Calculated properties

With PBEsol+SOC, we obtain for L12 CrPd3 (remark: not the ground state) a magnetic moment of 0.7 μB per atom.
Calculations on MnFeAgAl3 in I4/mmm with SCAN+rVV10 (remark: doubtful: the cell isn't fully relaxed) yield a magnetic moment of 0.9 μB per atom.
Calculations on MnNi5 in Cmmm (+1.12% [100]/[010] shear strain) with HSE yield a magnetic moment of 1.3 μB per atom.
Calculations on NaIrF6 in R-3m with PBEsol+SOC yield a magnetic moment of 0.1 μB per atom.
Calculations on NiSnF6 in R-3 (uniaxially strained by -1% along [0001]) with LDA yield a magnetic moment of 0.2 μB per atom.
Calculations on Gd2Ni2Si5Ge in Amm2 with PBEsol+SOC yield a magnetic moment of 1.4 μB per atom.
Calculations on Y2NiAuC in P4/mmm (with the lattice vectors of Y2NiCuC) with HSE yield a magnetic moment of 0.1 μB per atom.
With r²SCAN+D3(BJ), we obtain for V3MoO6 in R3 (remark: doubtful) a magnetic moment of 0.3 μB per atom.
Calculations on LaCoNiP2 in I-4m2 with HSE12 (remark: doubtful: it relaxed to a cell whose proportions differ from the given one's by over 8%) yield a magnetic moment of 0.4 μB per atom.
With optB88-vdW+U, we obtain for CdMnSe2 in Pmm2 (remark: not the ground state) a magnetic moment of 1.2 μB per atom.
Calculations on Fe2Pt in Cmmm (with the lattice vectors of Fe2Co) with WC yield a magnetic moment of 1.8 μB per atom.
Calculations on Ti6WO12 in R-3 with PBEsol+SOC yield a magnetic moment of 0.2 μB per atom.